| compound | symmetry | system | functional | remark | formation energy E_f [eV] |
|---|---|---|---|---|---|
| Zn2AgHf2 | No. 127 | neutral Ag vacancy, 30-atom supercell, elemental reference states | GGA-PBEsol | - | 2.38 |
| In2S5 | No. 9 | neutral S interstitial, supercell size: 28 atoms, chemical potential limit: In-rich | r²SCAN+D3(BJ) | doubtful: it includes the strain energy of another functional's geometry | 2.03 |
| NbZnF6 | No. 148 | neutral Nb vacancy, 32-atom supercell, elemental reference states | r²SCAN+SOC | doubtful: it includes the strain energy of another functional's geometry | 7.85 |
| ordered TaWSe2.5Te1.5 | No. 1 | neutral W vacancy (next to 3 Se and 3 Te), 24-atom supercell, elemental reference states | PET-MAD-S 1.6 (machine-learned potential) | doubtful: it includes the strain energy of another functional's geometry | 2.13 |
| CoPtNiSi3 | R3m | neutral Pt vacancy, 24-atom cell, from the pure elements | GGA-PBEsol | - | 1.95 |
| ordered Sc0.5Ga0.25Al0.25N | No. 12 | neutral Al-on-Sc antisite defect, 32-atom supercell, elemental reference states | HSE | doubtful: it includes the strain energy of another functional's geometry | 1.77 |
| RuWNbTi | No. 47 | neutral Ti-on-Nb antisite defect, 32-atom supercell, elemental reference states | GGA-PBEsol | - | -0.30 |
| ZrTa4C5 | I4/mmm | neutral Zr vacancy, 50-atom cell, from the pure elements | r²SCAN | - | 5.64 |